- Al5GaPSb2As3 [Pm, no. 6]: PBE average electron effective mass 0.11 m_0
- Zn2GeSiN4 [Pc, no. 7]: GLLB-SC average electron effective mass 0.25 m_0